First-principles data

| crystal | case | theory | remark | result |
|---|---|---|---|---|
| amorphous HfO2 with 6.7 OH per nm² | reaction [C6H5FN]* + HfCl4 → Cl* + [C6H5FN]HfCl3 at a full inhibitor layer of FC6H4NH2 (bound by FC6H4NH2 + OH* → C6H5NF* + H2O; 3.3 per nm²), less one molecule per cell,, 1.19 nm² cell | HSE06-D3(BJ)//r2SCAN+rVV10 | not checked against measurements; one patch of a glass that a learned potential made | reaction energy to the fully separated products, referenced to the separated reactants -0.03 eV |
| disordered RuO2 layer on Ru(0001), with 3.8 OH per nm² (a model of ruthenium's native oxide) | reaction O-H* + Hf(NMe2)4 → O-Hf(NMe2)3* + HNMe2 (Hf(NMe2)4 = tetrakis(dimethylamido)hafnium) at a full inhibitor layer of butanethiol (bound by BuSH + OH* → C4H9S* + H2O; 3.8 per nm²), less one molecule per cell,, 1.57 nm² cell | r2SCAN+rVV10 | not checked against measurements; its electronic state is in doubt; one patch of a glass that a learned potential made; the reference layer relaxed to a lower form | ΔE_rxn (separated reactants → adsorbed products) -0.98 eV |
| bare platinum(111) | reaction C5H7O2* + H2O → Hacac + OH* at a full inhibitor layer of acetylacetone (enol) (bound by Hacac → C5H7O2* + ½ H2; 2.4 per nm²), surface cell area 1.67 nm² | RPBE//r2SCAN+rVV10 | r2SCAN+rVV10 missed its lab check on layers' densities and losses; other bonds change too | ΔE_rxn (separated reactants → adsorbed products) 0.82 eV; reaction energy to the fully separated products, referenced to the separated reactants -0.48 eV; by-product desorption energy -1.30 eV |
| O-terminated TiN(111) with 1 ML O on the sites of the next N layer and H on 1/3 of the O atoms | reaction O-H* + Mo(NtBu)2(NMe2)2 → O-Mo(NtBu)2(NMe2)* + HNMe2 (with further changes of bonds; Mo(NtBu)2(NMe2)2 = bis(tert-butylimido)bis(dimethylamido)molybdenum), surface cell area 1.62 nm² | rev-vdW-DF2//r2SCAN+rVV10 | not checked against measurements; other bonds change too | reaction energy to the fully separated products, referenced to the separated reactants -1.62 eV |
| wurtzite CoO(0001) with 5.7 bridging OH per nm² (a model of native cobalt oxide) | reaction C4H9S* → C4H8 + SH* at a full inhibitor layer of butanethiol (bound by BuSH + OH* → C4H9S* + H2O; 5.7 per nm²), surface cell area 1.40 nm² | HSE06-D3(BJ)//r2SCAN+rVV10 | r2SCAN+rVV10 missed its lab check on layers' densities and losses; a structure isn't fully relaxed | reaction energy excluding product desorption 1.00 eV; reaction energy after desorption of the gaseous product 1.21 eV; by-product desorption energy 0.21 eV |
| amorphous WO3 slab with a surface OH density of 4.1 per nm², modeling the native oxide on tungsten | reaction O-H* + Ru(chd)(CO)3 → O-Ru(CO)3(chd·H)* (Ru(chd)(CO)3 = tricarbonyl(1,3-cyclohexadiene)ruthenium), surface cell area 1.46 nm² | optB88-vdW//r2SCAN+rVV10 | not checked against measurements; one patch of a glass that a learned potential made | ΔE_rxn (separated reactants → adsorbed products) -1.00 eV |
| Si(100)-2×1:H, with a single H on every dimer atom | reaction Si-H* + Ru(tmm)(CO)3 → Si-Ru(CO)3(tmm·H)* (Ru(tmm)(CO)3 = tricarbonyl(trimethylenemethane)ruthenium), surface cell area 1.18 nm² | optB88-vdW//r2SCAN+rVV10 | not checked against measurements | adsorbed-product state energy with respect to the isolated reactants (with annealing of the surface) -1.55 eV |
| a-Al2O3 with a surface OH coverage of 7.2 per nm² | reaction MoCl5 → MoCl4* + Cl* at a full inhibitor layer of benzoic acid (bound by PhCOOH + OH* → C7H5O2* + H2O; 4.5 per nm²), less one molecule per cell,, surface cell area 1.11 nm² | r2SCAN+rVV10 | not checked against measurements; a product has no bond to the surface, and might desorb; a surface atom is drawn up, over an unknown barrier; one patch of a glass that a learned potential made; the slab has a lower form | ΔE_rxn (separated reactants → adsorbed products) -1.09 eV |
| bare copper(111) | reaction [C6H6N]* + Hf(MeCp)2Me2 → Me* + [C6H6N]Hf(MeCp)2Me (Hf(MeCp)2Me2 = dimethylbis(methylcyclopentadienyl)hafnium) at a full inhibitor layer of aniline (bound by aniline → C6H6N* + ½ H2; 5.4 per nm²), less one molecule per cell,, surface cell area 1.48 nm² | rev-vdW-DF2//r2SCAN+rVV10 | not checked against measurements; a surface atom is drawn up, over an unknown barrier | ΔE_rxn (separated reactants → adsorbed products) 0.89 eV; reaction energy to the fully separated products, referenced to the separated reactants 1.88 eV |
| methylated a-SiO2 (SiOCH model) with 2.8 Si-CH3 and 1.4 OH per nm² | reaction O-H* + NiCp2 → O-Ni(C5H5)* + CpH (NiCp2 = bis(cyclopentadienyl)nickel), surface cell area 1.45 nm² | rev-vdW-DF2//r2SCAN+rVV10 | not checked against measurements; its electronic state is in doubt; one patch of a glass that a learned potential made; the slab may have a lower form | ΔE_rxn (separated reactants → adsorbed products) -0.14 eV; by-product desorption energy 0.53 eV |
| (0001)-oriented hexagonal La2O3 with a hydroxyl-terminated surface carrying 10.0 OH sites per nm² | reaction [C6H6N]* + MoO2Cl2 → Cl* + [C6H6N]MoO2Cl at a full inhibitor layer of aniline (bound by aniline + OH* → C6H6N* + H2O; 3.3 per nm²), surface cell area 1.20 nm² | optB88-vdW//r2SCAN+rVV10 | not checked against measurements; other bonds change too; the separated products may be too high; the slab has a lower form; the surface has many forms, and lower ones may exist | reaction energy to the fully separated products, referenced to the separated reactants -0.78 eV |
| bare tungsten(110) | reaction Mo(CO)6 → Mo(CO)5* + CO* at a full inhibitor layer of (dimethylamino)dimethyl(octyl)silane (bound by SiMe2(nOct)(NMe2) → SiC11H26N* + CH3*; 1.3 per nm²), surface cell area 1.48 nm² | r2SCAN+rVV10 | not checked against measurements; the inhibitors move aside, over an unknown barrier | ΔE_rxn (separated reactants → adsorbed products) -3.61 eV |
| bare Mo(110) | reaction Mo(CO)6 → Mo(CO)5* + CO* at a full inhibitor layer of N,N-dimethylaniline (bound by PhNMe2 → C8H10N* + ½ H2; 2.0 per nm²), less one molecule per cell,, 1.54 nm² cell | r2SCAN+rVV10 | not checked against measurements | ΔE_rxn (separated reactants → adsorbed products) -5.80 eV |
| bare cubic TaN(100), distorted | reaction Hf(NMe2)4 → C8H23HfN4* + H* (by C-H scission, on the surface's metal atoms; Hf(NMe2)4 = tetrakis(dimethylamido)hafnium) at a full inhibitor layer of aniline (bound by aniline → C6H6N* + ½ H2; 3.9 per nm²), less one molecule per cell,, surface cell area 1.54 nm² | rev-vdW-DF2//r2SCAN+rVV10 | not checked against measurements; its electronic state is in doubt; the ideal slab's distortion is peculiar to this cell | ΔE_rxn (separated reactants → adsorbed products) -1.62 eV |
| AlN(0001), with NH2 on three in four of the top Al atoms and NH3 on the rest, carrying the product of N-H* + Ru(dmpd)2 → N-Ru(dmpd)* + Hdmpd | reaction Ru(dmpd)* + H2 → RuH* + Hdmpd, surface cell area 1.00 nm² | optB88-vdW//r2SCAN+rVV10 | not checked against measurements; the polar slab has an unscreened field; the precursor's own reaction is doubtful; the reference surface relaxed to a lower form | ΔE_rxn (separated reactants → adsorbed products) 0.49 eV |
| amorphous MoO3 with 4.1 OH per nm² (a model of molybdenum's native oxide) | reaction [C2H3O2]* + MoCl5 → Cl* + [C2H3O2]MoCl4* at a full inhibitor layer of acetic acid (bound by AcOH + OH* → C2H3O2* + H2O; 4.1 per nm²), 1.46 nm² cell | rev-vdW-DF2//r2SCAN+rVV10 | not checked against measurements; a structure isn't fully relaxed; one patch of a glass that a learned potential made; the reference layer relaxed to a lower form | ΔE_rxn (separated reactants → adsorbed products) -0.91 eV |
| bare ruthenium(0001) | reaction Hf(MeCp)2Me2 → HfC7H10* + C6H7* + CH3* (in which further bonds part too; Hf(MeCp)2Me2 = dimethylbis(methylcyclopentadienyl)hafnium), surface cell area 1.57 nm² | RPBE//r2SCAN+rVV10 | not checked against measurements; other bonds change too | adsorbed-product state energy with respect to the isolated reactants (with annealing of the surface) -0.65 eV |
| β-Si3N4(0001) surface terminated with 6.0 Si-H and 6.0 NH groups per nm² | reaction Si-H* + Hf(NMe2)4 → Si-NMe2* + HfH(NMe2)3 (Hf(NMe2)4 = tetrakis(dimethylamido)hafnium), surface cell area 1.50 nm² | rev-vdW-DF2//r2SCAN+rVV10 | not checked against measurements | ΔE_rxn (separated reactants → adsorbed products) 0.16 eV; reaction energy to the fully separated products, referenced to the separated reactants 0.35 eV; by-product desorption energy 0.19 eV |
| Cu2O(100) with 5.6 bridging OH per nm² (a model of copper's native oxide), carrying the product of O-H* + WF6 → O-WF5* + HF | reaction WF5* + H2 → WHF4* + HF, 1.43 nm² cell | HSE06-D3(BJ)//r2SCAN+rVV10 | not checked against measurements | reaction energy to the fully separated products, referenced to the separated reactants 1.47 eV |
| hydroxylated monoclinic ZrO2(-111), with 4.5 bridging OH per nm², carrying the product of O-H* + Mo(NMe2)4 → O-Mo(NMe2)3* + HNMe2 | reaction Mo(NMe2)3* + H2 → MoH(NMe2)2* + HNMe2 (with further changes of bonds), surface cell area 1.33 nm² | r2SCAN+rVV10 | not checked against measurements; a structure isn't fully relaxed; the precursor's own reaction is doubtful | ΔE_rxn (separated reactants → adsorbed products) 0.12 eV |
| clean NiAl(110) surface | reaction MoO2Cl2 → MoOCl2* + O* at a full inhibitor layer of aniline (bound by aniline → C6H6N* + ½ H2; 4.3 per nm²), surface cell area 0.92 nm² | optB88-vdW//r2SCAN+rVV10 | not checked against measurements; the inhibitors move aside, over an unknown barrier | ΔE_rxn (separated reactants → adsorbed products) -1.18 eV |
| bare rhodium(111) | reaction Ru(EtCp)2 → Ru(EtCp)* + EtCp* (Ru(EtCp)2 = bis(ethylcyclopentadienyl)ruthenium), surface cell area 0.99 nm² | r2SCAN+rVV10 | not checked against measurements; r2SCAN+rVV10's magnetism here may be an artefact | adsorbed-product state energy with respect to the isolated reactants (with annealing of the surface) -3.45 eV |
| a-InGaZnO4 with a surface OH coverage of 6.9 per nm² | reaction O-H* + Hf(MeCp)2Me(OMe) → O-Hf(MeCp)2Me* + MeOH (Hf(MeCp)2Me(OMe) = methoxo(methyl)bis(methylcyclopentadienyl)hafnium), surface cell area 1.16 nm² | HSE06-D3(BJ)//r2SCAN+rVV10 | not checked against measurements; one patch of a glass that a learned potential made; the slab has a lower form | ΔE_rxn (separated reactants → adsorbed products) -1.94 eV; reaction energy to the fully separated products, referenced to the separated reactants -0.95 eV; by-product desorption energy 0.99 eV |
| bare TiC(100) | reaction Hf(NEtMe)4 → C12H31HfN4* + H* (by C-H scission; Hf(NEtMe)4 = tetrakis(ethylmethylamido)hafnium), 1.21 nm² cell | optB88-vdW//r2SCAN+rVV10 | not checked against measurements | ΔE_rxn (separated reactants → adsorbed products) -1.99 eV |